First-principles data

H-covered Ag(111) at a coverage of 1.2 H atoms/nm², starting from the clean surface, 0.86 nm² surface cell by r²SCAN+rVV10 (remark: from a provisional projection) -> mean H–Ag pair ICOHP at the fcc adsorption site (added H coordinated by 3 Ag) -1.18 eV, mean ICOBI bond order of the H–Ag bonds of an fcc-site H adatom bonded to 3 Ag 0.17